According to r2SCAN+rVV10, the Pt(100)/Sb2Se3(100) interface has a minimum atom–atom distance between film and substrate of 2.42 Å and an interface dipole potential step ΔV of 0.545 eV.